DFT results

Calculations on the v_{O}-v_{O} complex in monoclinic ordered Hf₀.₅Zr₀.₅O₂ (Pc) (polar orthorhombic phase, Hf and Zr in alternate (001) planes, charge -1, spin 1/2, on the O site with 2 Hf and 2 Zr at a mean 2.19 Å and the O site with 2 Hf and 2 Zr at a mean 2.19 Å, about C1 symmetry, nucleus: Zr with 5 O at 2.12 to 2.28 Å, with the most spin) with DD-PBE0 on HSE06 geometries (remark: hardly checked against measurements for such a metal; this charge is never the stable one; much of the isotropic part may be the PAW potential's error; the isotropic part is numerically unsure by about 3 MHz; the orbital term is left out, and may be large; the isotropic part lacks core polarization) yield an isotropic ⁹¹Zr HFCC of 45.1 MHz.